Formula, Symmetry, System, Method, Remark, Result
the gas-phase dissociation (SiMe2OMe)2O → (CH3)2SiOSi(CH3)2OCH3 + OCH3, -, "parent molecule: 1,3-dimethoxytetramethyldisiloxane", B2GP-PLYP-D3(BJ)//ωB97X-D3(BJ), not checked against measurements, energy required to break the bond at T = 0 K 5.21 eV
gas-phase reaction HfEt(NMe2)3 → HfH(NMe2)3 + C2H4, -, -, PBE0-D3(BJ), not checked against measurements, ΔH(298 K) of reaction 128.7 kJ mol⁻¹; reaction entropy at 298 K and 1 bar 142 J/(mol K)
a-SiO2 (4.1 OH/nm²), -, "band of the Si-O stretch of O bonded to Hf and Si (mixed with the symmetric Hf-O stretch of O bonded to Hf and Si; motion of the slab's own bonds; the higher in wavenumber of 2 such; one mode per cell) at the reacting site before the step O-H* + (O)2HfCl2* → (O)3HfCl* + HCl (earlier: HfCl4 binds at O-H and loses Cl as HCl, then the grafted group loses Cl as HCl to another O-H), 1.5 nm² cell", rev-vdW-DF2, "such values missed their lab check in r2SCAN+rVV10; one small patch, and a learned potential made the glass", harmonic frequency 1087 1/cm
"atomic F adsorbed on hydroxylated α-Al2O3(0001), with 15.3 bridging OH per nm²", -, coverage 0.73 per nm², r²SCAN+rVV10, "at best metastable, as a reacted form is lower in r2SCAN+rVV10", shortest adsorbate–surface F–O distance 2.05 Å; shortest donor-H-to-acceptor distance in O-H···F hydrogen bonds from the surface 1.81 Å
C54 TiSi2(001)/TiSi2(001) interface with 6.8 F atoms/nm², -, "listed from the bottom up, close-packed rows parallel, with a the shortest axis and c the longest", GGA-PBEsol, the same calculation in r2SCAN missed its lab check; an idealized interface; the parted faces rebuild; a lower structure may exist, work of separation for the easiest cleavage plane 1.24 J m-2
Si2ON2, Cmc21, Re on Si's site, DD-RSH-CAM, -, "0–0 transition energy for electron capture starting from charge state +1 4.52 eV; dFC (electron capture, initial charge state +1) 0.83 eV; average phonon energy for electron capture in charge state +1 114 meV; Huang–Rhys factor S (lower bound, electron capture, q = +1) 7.3; classical electron capture barrier ΔEb (initial charge +1) 4.08 eV; PL peak position for radiative electron capture by the +1 charge state 3.69 eV"
shorted ferroelectric capacitor with P4mm PbTiO3(001) meeting the terminal Rh plane of RhAl(001) at both interfaces, -, "17 cation planes thick, ending in TiO2, CsCl-type RhAl strained to fit the film, abrupt single-domain model, planes counted from the interface that the polarization points away from", r²SCAN+rVV10, not checked against measurements; the electrode is strained by up to 7.8%, mean QTAIM charge of the cations in cation plane 7 2.30 e; mean QTAIM charge of the cations in cation plane 8 1.43 e; mean QTAIM charge of the cations in cation plane 9 2.30 e; mean QTAIM charge of the cations in cation plane 10 1.43 e; mean QTAIM charge of the cations in cation plane 11 2.30 e; mean QTAIM charge of the cations in cation plane 12 1.43 e
amorphous InGaZnO_x (In/Ga/Zn molar ratio 1/3/2), -, "O atom (bonded to 2 Ga and 1 Zn; 3.08 Å from the defect) at an O vacancy holding one H (charge +1; as H on metal; the missing O was bonded to 2 In and 1 Ga; nearest metals Ga at 1.8 Å, In at 2.1 Å, In at 2.2 Å, Ga at 3.1 Å and Ga at 3.2 Å)", r²SCAN, such values missed their lab check; a learned potential made the glass, ¹⁷O quadrupolar coupling constant C_Q 5.88 MHz; η (EFG) 0.78
Al8 Mo3, C2/m, -, rev-vdW-DF2, -, formation energy per atom -0.32 eV/atom
fcc Ir(111) surface covered by a thin Ta layer quenched from the melt, -, "layer of 26 atoms per nm², mean of 2 samples, 102 Å² surface cell", PBEsol + Boltzmann transport, "the same calculation in r2SCAN missed its lab check; a learned potential made the layer; so thin a layer can crystallize, which makes the result depend on the cell", "fraction of drift momentum lost in surface scattering, 1 - p (0 if specular) 0.751; surface-scattering contribution to the resistivity–thickness product per surface, thick-film limit 4.41 μΩ cm nm"
ZnTe, F-43m, "perfect 60° dislocation, Burgers vector 1/2⟨110⟩, line along ⟨110⟩, glide plane (111), lowest core structure found, dipole array with cores 20 Å apart", r²SCAN, not checked against measurements, prelogarithmic energy factor 0.302 eV/Å; average excess volume per unit length of the Te-core and Zn-core dislocations 2.9 Å³/Å
gas-phase dissociative electron attachment e⁻ + SiMe2F2 → SiMe2F + F⁻, -, -, B2GP-PLYP-D3(BJ)//ωB97X-D3(BJ), not checked against measurements, reaction threshold energy from thermochemistry at 0 K 3.60 eV
amorphous InGaZnO4 generated with a cooling rate of 3 K/ps, -, "H atom (neighbours Zn at 1.67 Å (which has 4 O), Zn at 1.71 Å (3 O); nearest O at 2.26 and 2.35 Å) with the most spin in its sphere at interstitial H (charge 0; as H on metal; nearest metals Zn at 1.7 Å, Zn at 1.7 Å, Ga at 2.8 Å, In at 3.1 Å and In at 3.2 Å)", LAK on r²SCAN geometries, a learned potential made the glass; the structure isn't a minimum in HSE06; this form is never the stable one in HSE06, s-orbital spin population in the atom's PAW sphere 0.173 electrons
"L12 Al3Li(111) with 8.1 O atoms per nm², deposited at random and annealed", -, "mean of 2 samples, 111 Å² surface cell", PBEsol + Boltzmann transport, the same calculation in r2SCAN missed its lab check on pure metals, "fraction of drift momentum lost in surface scattering, 1 - p (0 if specular) 0.896; surface-scattering contribution to the resistivity–thickness product per surface, thick-film limit 12.67 μΩ cm nm"
DEA reaction of an isolated Os(OH) molecule yielding Os⁻ and neutral OH, -, -, CCSD(T)//ωB97X-D3(BJ), not checked against measurements, reaction threshold energy from thermochemistry at 0 K 2.60 eV
bare Si(001)-2×1, -, "gain peak (mostly the Sb-H stretch of SbH2 bonded to Si; the higher in wavenumber of 2 such) in the infrared difference spectrum (after less before, reacting groups only, field normal to the surface, 20 cm-1 line width) of the step SbH3(g) → SbH2* + H* (at the two atoms of one dimer (bare Si and bare Si)), 2.4 nm² cell", r²SCAN+rVV10, "not checked against measurements; this method's intensities are noisy on Si and Ge, and weak ones by twofold or more; the product may have lower forms", "IR intensity gain per cell, expressed as a single line of equal peak height 4.5 km/mol"